Calculated properties

Task: estimate the r2SCAN+rVV10 result for the (001) surface plane of Ba<sub>4</sub>InO (space group I4<sub>1</sub>/a) (d<sub>slab</sub> = 4.5 Å).
Answer: γ<sub>surf</sub> 0.40 J/m²

Q: What does hybrid DFT (HSE06) give for the (0001) surface of AcAt3 (space group P63/m) (9.8 Å film)?
A: The γ<sub>surf</sub> is 0.21 J/m².

Q: What does DFT (r2SCAN) give for the (010) surface plane of ScPt<sub>2</sub>Si (space group Cmcm) (d<sub>slab</sub> = 9.8 Å)?
A: The γ<sub>surf</sub> is 1.95 J/m².

Task: estimate the DFT (r2SCAN) result for the (100) surface plane of FrAgF<sub>5</sub> (space group C2/m) (d<sub>slab</sub> = 13.3 Å).
Answer: γ<sub>surf</sub> 0.12 J/m²

Task: estimate the DFT (r2SCAN) result for the (110) surface plane of Ga<sub>2</sub>SnTe (space group I-42d) (d<sub>slab</sub> = 8.7 Å).
Answer: γ<sub>surf</sub> 0.50 J/m²

Q: What does HSE12+SOC give for the (110) surface plane of Ti<sub>2</sub>TaGe (space group P4/mmm) (d<sub>slab</sub> = 11.7 Å) (remark: doubtful: it includes the strain energy of another functional's geometry)?
A: The γ<sub>surf</sub> is 2.06 J/m².

Q: What does DFT-PBEsol give for the (110) surface plane of Ti<sub>2</sub>NiAu (space group P4mm) (d<sub>slab</sub> = 8.9 Å)?
A: The γ<sub>surf</sub> is 1.78 J/m².

Task: estimate the hybrid DFT (HSE06) result for the (100) surface plane of Co<sub>2</sub>Ge<sub>3</sub>O<sub>8</sub> (space group C2/m) (d<sub>slab</sub> = 9.5 Å).
Answer: γ<sub>surf</sub> 0.58 J/m²

Task: estimate the DFT (r2SCAN) result for the (100) surface of TlHgCl3 (space group Pnma) (9.1 Å film).
Answer: γ<sub>surf</sub> 0.21 J/m²

Q: What does hybrid DFT (HSE06) give for the (10-10) surface plane of Sc<sub>6</sub>PdSi<sub>2</sub> (space group P-62m) (d<sub>slab</sub> = 18.9 Å) (remark: doubtful: it includes the strain energy of another functional's geometry)?
A: The γ<sub>surf</sub> is 1.19 J/m².

Q: What does DFT (r2SCAN) give for the (100) surface of YTiGe (space group I4/mmm) (4.0 Å film)?
A: The γ<sub>surf</sub> is 1.55 J/m².

Task: estimate the hybrid DFT (HSE06) result for the (110) surface plane of RuNbO<sub>4</sub> (space group I4<sub>1</sub>md) (d<sub>slab</sub> = 7.2 Å) (remark: doubtful: it includes the strain energy of another functional's geometry).
Answer: γ<sub>surf</sub> 1.23 J/m²